{"formula": "Hf0.5Zr0.5O2 (polar orthorhombic Pca2₁) doped with Sr on 6.25% of the cation sublattice and charge-balanced by vacancies on 3.12% of O sites", "case": "in-plane cell vectors of the polar phase's (001) plane scaled by -2% biaxial strain, own orientation of lowest energy, one special quasi-random Hf15Zr15Sr2O62 cell", "xc": "r2SCAN+rVV10", "O effective coordination number": 3.3, "average length of bonds to O [Å]": 2.131}
{"formula": "tetragonal (P42/nmc) Hf0.75Zr0.25O2 with Sc on 12.5% of the cation sites and compensating vacancies on 3.12% of the O sites", "case": "stress-free, one quasi-random Hf21Zr7Sc4O62 cell", "xc": "r2SCAN+rVV10", "O effective coordination number": 3.5, "average length of bonds to O [Å]": 2.147}
{"formula": "antipolar orthorhombic (Pbca) Hf0.5Zr0.5O2 with Ca on 6.25% of the cation sites and compensating vacancies on 3.12% of the O sites", "case": "clamped to the polar phase's (001) plane at 0% biaxial strain, in its own lowest orientation, one quasi-random Hf15Zr15Ca2O62 cell", "xc": "r2SCAN+rVV10", "O effective coordination number": 3.4, "average length of bonds to O [Å]": 2.140}
{"formula": "tetragonal polymorph of HfO2 (P42/nmc) with 3.12% of its cation sites taken by Ba and 3.12% by W", "case": "stress-free, Hf30BaWO64 SQS supercell, one configuration", "xc": "r2SCAN+rVV10", "remark": "the tetragonal cell is distorted, and is tetragonal only on average", "O effective coordination number": 3.2, "average length of bonds to O [Å]": 2.121}
{"formula": "monoclinic (P21/c) Hf0.5Zr0.5O2 with Pr on 6.25% of the cation sites and compensating vacancies on 1.56% of the O sites", "case": "stress-free, one quasi-random Hf15Zr15Pr2O63 cell", "xc": "r2SCAN+rVV10", "O effective coordination number": 3.4, "average length of bonds to O [Å]": 2.139}
{"formula": "polar orthorhombic HfO2 (space group Pca2_1) with 6.25% of the cations replaced by Ca and 12.5% by Nb", "case": "stress-free, Hf26Nb4Ca2O64 SQS supercell, one configuration", "xc": "r2SCAN+rVV10", "O effective coordination number": 3.3, "average length of bonds to O [Å]": 2.118}
{"formula": "Sr-Ta co-doped m-HfO2 (P21/c), 3.12 cat% Sr and 6.25 cat% Ta", "case": "stress-free, Hf29Ta2SrO64 SQS supercell, one configuration", "xc": "r2SCAN+rVV10", "O effective coordination number": 3.4, "average length of bonds to O [Å]": 2.123}
{"formula": "P21/c-phase Hf0.5Zr0.5O2 doped with strontium (3.12% of cations), with oxygen vacancies on 1.56% of oxygen sites for charge compensation and on another 3.12% without compensation", "case": "stress-free, Zr16Hf15SrO61 SQS supercell, one configuration", "xc": "r2SCAN+rVV10", "O effective coordination number": 3.4, "average length of bonds to O [Å]": 2.132}